Computed values

We ran r2SCAN+rVV10 on ZnGa2Te2S2 in P1 and found that its E_form is -0.63 eV atom⁻¹.